DFT results

crystal	symmetry	functional	room-temperature resistivity [micro-ohm cm]
hexagonal YNbB4	P6/mmm	PBEsol	7.7
hexagonal SrNi4Ga	P-6m2	PBEsol	25.4
MAX-phase Zr2InN	-	r2SCAN	31.5
Li5MgSi2	P-4m2	r2SCAN	16.3
SrAu2Si2	I4/mmm	r2SCAN	16.6
cubic CaIrH3	Pm-3m	r2SCAN	2.2
Ru2B3	P63/mmc	r2SCAN	5.1
orthorhombic PtOsO4	Cmmm	PBEsol	93.1